Computed values

HCdOF (Pmn21, No. 31) was studied in SevenNet-l3i5 (machine-learned potential), where its ΔEf equals -1.53 eV atom⁻¹.